Calculated properties

Q: What does r²SCAN give for YCuPbS₃ in Pnma?
A: The theoretical largest Eg near the Fermi energy is 1.891 eV and the theoretical gap between the highest occupied and lowest unoccupied levels is 1.891 eV.

Q: What does r²SCAN give for a W_Al center (4-fold site) in rhombohedral aluminium carbide (site fraction 1/28)?
A: The substitution energy E_sub is 4.14 eV.

Q: What does HSE06 give for Ag₄Al₃ in R3?
A: The theoretical band gap is 0.00 eV.

Task: estimate the r2SCAN+D3(BJ) result for HfSn₃S₅Se₃ in Pm.
Answer: electron effective mass m* 0.48 m_e

Task: estimate the PBEsol result for a V_Sn⁰ center (site 1 of 3) in Sn₃Ge₁₃ in Cm (periodic cell with 48 atoms).
Answer: mean density of states in a window of roughly ±0.4 eV centred on EF 0.164 states/eV per atom

Task: estimate the r2SCAN+rVV10 result for the (010) surface of MnGa2O4 in C2/m (4.5 Å film) (remark: not the ground state).
Answer: CBM depth below vacuum 3.71 eV

Q: What does HSE06 give for a thin (101̄0)-oriented layer of Zr₆VGa₂ (ca. 13 Å thick, in the ordered crystal's own setting, outermost Ga sites occupied by Al)?
A: The mean density of states in a window of roughly ±0.2 eV centred on EF is 0.609 states/eV per atom, the spin polarisation near the Fermi level is -11.61 % and the maximum site-projected spin moment is 1.321 Bohr magnetons.

Q: What does r2SCAN+D4 give for InAl₃P₂Sb₂ in Cmm2 (remark: doubtful: it includes the strain energy of another functional's geometry)?
A: The formation enthalpy is -0.35 eV/atom.

Task: estimate the MACE-MPA-0 (machine-learned potential) result for a (100)-oriented surface of CrB-type NdPt (thickness t = 5.8 Å).
Answer: specific surface energy 1.10 J m-2

Q: What does LDA give for Ir₃CuZn₄ in I4/mmm?
A: The mean density of states in a window of roughly ±0.4 eV centred on EF is 0.427 states/eV per atom.

Q: What does HSE06 give for NaO₄I in C2/c?
A: The theoretical band gap is 3.85 eV.

Task: estimate the r²SCAN result for a (001)-oriented surface of GeSi₄ in I4₁/amd (13.7 Å layer with hydrogen surface passivation).
Answer: theoretical lowest direct band-gap energy E_dir 1.099 eV

Q: What does PBEsol give for a Hᵢ⁰ center in RbNaPtF₆ in P312 (relative to the pure elements, supercell of 27 atoms)?
A: The formation enthalpy is 0.17 eV.

Task: estimate the PBEsol result for the (11-20) surface of Ta4Mo3 in R3m (6.8 Å film).
Answer: specific surface energy 2.95 J m-2

Q: What does PET-MAD-S 1.6 (machine-learned potential) give for yttrium orthoniobate in I4₁/amd?
A: The compression modulus is 132 GPa.

Task: estimate the mBEEF result for a thin (010)-oriented layer of MgSiPAs (~8 Å thick ({110} of the parent tetragonal lattice), outermost As replaced by Sb).
Answer: VBM depth below vacuum 5.48 eV

Task: estimate the HSE06+D3(BJ) result for Hf₂VS₄Te₂ in C2/m (remark: doubtful: it includes the strain energy of another functional's geometry).
Answer: formation enthalpy -1.28 eV/atom

Q: What does LDA give for the (010) surface of MgCoAs in Pnma (7.9 Å film)?
A: The workfunction is 4.47 eV.

Task: estimate the MVS result for Si substituting for Sb in a sheet of Bi4Sb2SeTe8 (1 in 4).
Answer: theoretical largest Eg near the Fermi energy 1.041 eV and theoretical gap between the highest occupied and lowest unoccupied levels 0.000 eV

Q: What does PBEsol give for a Zr_Cr⁰ center in ZrTi₃CrC₅ in R3m (periodic cell with 40 atoms)?
A: The mean density of states in a window of roughly ±0.4 eV centred on EF is 0.282 states/eV per atom, the spin polarisation near the Fermi level is -1.67 %, the net μ_spin per cell is 1.268 Bohr magnetons and the maximum site-projected spin moment is 0.367 Bohr magnetons.

Task: estimate the N12 result for Co2ZnAl3 in P4/mmm (remark: doubtful: it includes the strain energy of another functional's geometry).
Answer: formation enthalpy -0.43 eV/atom

Task: estimate the r²SCAN result for HfTiVTa₂C₅ in Pm.
Answer: mean density of states in a window of roughly ±0.4 eV centred on EF 0.311 states/eV per atom and mixing enthalpy with respect to R3m Ti₂VTa₂C₅ and R3m Hf₂VTa₂C₅ 11.40 meV per atom

Q: What does HLE16 give for a V_Na⁰ center in NaMnSi₂O₆ in C2/c (periodic cell with 40 atoms)?
A: The net μ_spin per cell is 15 Bohr magnetons and the maximum site-projected spin moment is 4.086 Bohr magnetons.

Q: What does PBEsol give for a (112̄0)-oriented surface of InBiSe₂ in R3m (thickness t = 6.3 Å)?
A: The theoretical lowest direct band-gap energy E_dir is 0.423 eV.